Within DFT (r2SCAN), NiAs-type ScTe is found to have an atomic volume of 25.7 Å³ per atom.